Simulation summary

GGA-PBEsol run on Gd3SbO3 (C2/m), Ba substituting for Gd (site 2 of 3), 8.33% Ba (remark: not the ground state; doubtful: the k-mesh, or the interpolation on it, may be too coarse) finished: net spin moment of the cell = 77 μB
PET-MAD-S 1.6 (machine-learned potential) run on ordered Sn0.1875Si0.8125 (#8), neutral vacant Si site (Va_Si) (site 13 of 13), supercell size: 48 atoms, chemical potential limit: Sn-rich finished: formation energy = 3.76 eV
BLYP run on Ba2SrSeO6(110) surface (#225), 5.9 Å thick film finished: ionization potential = 3.44 eV
GGA-PBEsol run on Ca2AlBiO6 (P21/c), (010) surface, 11.1 Å film finished: surface energy = 1.28 J/m²
HSE run on Y2ZrZn3 (#164), neutral Zr-on-Y antisite defect (Zr_Y), 36-atom host supercell, chemical potentials taken from the elemental phases (remark: doubtful: it includes the strain energy of another functional's geometry) finished: formation energy = 0.14 eV
OFR2 run on Pd5Au3 (#65) finished: density of states within about 0.4 eV of the Fermi level = 1.176 states/eV per atom
r2SCAN+D3(BJ) run on ordered MoSe1.8Te0.2 (#8), sheet, 2L finished: mean distance to the nearest neighbour = 2.537 Å, height between the outermost atoms = 10.23 Å, mean spacing of the layers = 6.617 Å
HSE run on Fe11Si(010) surface (#65), 17.7 Å thick film (remark: doubtful: it includes the strain energy of another functional's geometry) finished: surface energy = 2.31 J/m²